Calculated properties

When V$_{2}$O$_{5}$ [P2$_{1}$/m, no. 11] is calculated with r²SCAN+rVV10, the shear modulus is 24 GPa and the Young's modulus is 60 GPa.